## tetragonal sodium tetraiodoaluminate (space group I-4, tetragonal)
PET-OMAD-S (machine-learned potential) results
remark: doubtful: it relaxed to a cell whose proportions differ from the given one's by over 8%
E_form: -1.0 eV per atom

## monoclinic Hg2Zn8S2Te5Se3 (space group C2, monoclinic)
PET-MAD-S 1.6 (machine-learned potential) results
E_form: -0.6 eV per atom

## triclinic ordered Pd5Se0.5S0.5 (space group P-1, triclinic)
LDA results
remark: doubtful: it includes the strain energy of another functional's geometry
E_form: -0.1 eV per atom

## tetragonal Nb5WGa2 (space group P-4m2, tetragonal)
LAK results
remark: doubtful: it includes the strain energy of another functional's geometry
E_form: -0.1 eV per atom

## monoclinic La2YIn3S6 (space group C2/m, monoclinic)
r²SCAN results
E_form: -1.6 eV per atom

## Hf2ZrO (space group Pnna)
r²SCAN results
E_form: -1.5 eV per atom

## monoclinic ordered MgTe0.25S0.75 (space group Cm, monoclinic)
HSE06 results
E_form: -1.4 eV per atom

## Ba2SiS4 (space group Ama2)
r²SCAN results
E_form: -1.8 eV per atom